Calculated properties

Bi3CuLa2Rh4 (P-4m2, tetragonal)
functional: r2SCAN
energy of formation: -0.5 eV/atom

Al2Cu4GaInS8 (Amm2, orthorhombic), under uniaxial strain of +2% in the [100] direction
functional: HSE06
theoretical band gap: 1.9 eV

rhombohedral KNbO3 (R3m), -4.5% biaxial strain in the (11-20) plane
functional: HSE06
remark: doubtful
hole mass (harmonic mean over directions): 1.414 m_e

Hg4SnSe5 (R-3m)
functional: PBEsol
energy of formation: -0.2 eV/atom

LiLa2AuO2Te2 (P-4m2)
functional: PBEsol
remark: doubtful
mean electron mass: 4.43 m_e

SrCuBr4 (I4/mcm)
functional: HSE06
net moment: 0.2 μB/atom

RhW (Amm2, orthorhombic), cell parameters taken from CrRh
functional: r2SCAN
theoretical band gap: 0.0 eV
experiment: unstrained RhW (phase not stated): band gap = 0 eV (a metal, no gap)

Hg2Mg3S4Se (I-4m2, tetragonal)
functional: r2SCAN
volume: 25 Å³/atom

Pt3S3Se7Zr2 (P3m1, trigonal)
functional: rev-vdW-DF2
energy of formation: -0.8 eV/atom

Bi2CaLi2Na2 (R-3m, rhombohedral)
functional: r2SCAN
lattice constant a: 4.944 Å
lattice constant c: 26.33 Å
density: 4.628 g/cm³
mean distance to the nearest neighbour: 3.050 Å

rhombohedral BiAlO3 (R3c), +1% biaxial strain in the (10-10) plane
functional: HSE06
volume: 11 Å³/atom

Zr2TiS3Se3 (R3), +1% uniaxial strain along [11-20]
functional: HSE06+D3
mean transverse strain: -0.177 %

C2SiTi (Pmc21, orthorhombic), cell parameters taken from HfSiC2
functional: HSE06
theoretical smallest direct gap: 1.396 eV

Cs2FeBrF6 (I4/mmm), +1.2% uniaxial strain along [110]
functional: PBEsol
net moment: 0.5 μB/atom

CoRh2Ta (Ama2, orthorhombic)
functional: PBEsol
lowest optical phonon at the zone centre (negative if imaginary): 96.95 cm⁻¹

gallium(II) selenide (GaSe) (Pnnm, orthorhombic)
functional: PBEsol
density: 5.515 g/cm³
mean distance to the nearest neighbour: 2.476 Å
lattice constant a: 4.606 Å
lattice constant b: 10.10 Å
lattice constant c: 3.850 Å
mean distance from the Ga site to its 4 nearest neighbours: 2.496 Å
experiment: GaSe (hexagonal): density = 5.03 g/cm³ (300 K)

CeIrGe3 (I4mm)
functional: HSE06
net moment: 0.2 μB/atom

HfSSe (Pm, monoclinic)
functional: rev-vdW-DF2
volume: 23 Å³/atom

Ag5Al3 (P3m1)
functional: PBEsol
remark: doubtful
density of states within about 0.2 eV of the Fermi level: 0.264 states/eV per atom

GaMn2Ta (P4/mmm, tetragonal)
functional: LDA
volume: 13 Å³/atom

Mg2Sc6O (Fm-3m), -4.5% biaxial strain in the (110) plane, other dimensions held
functional: HSE12s
density of states within about 0.2 eV of the Fermi level: 0.718 states/eV per atom
energy relative to the unstrained cell: 49.34 meV/atom
mean in-plane stress, positive in tension: -9.249 GPa

K2NiF4-type calcium orthogermanate (I4/mmm, tetragonal), +1.5% equibiaxial strain in (100), other strain components zero
functional: PBEsol+D3
hole mass (harmonic mean over directions): 1.256 m_e

Br2La2Si (R-3m, rhombohedral)
functional: PET-OMAD-S+D3(BJ) (machine-learned potential)
energy of formation: -1.4 eV/atom

FeLa2O6Sc (P-6m2, hexagonal)
functional: PBEsol
energy of formation: -2.6 eV/atom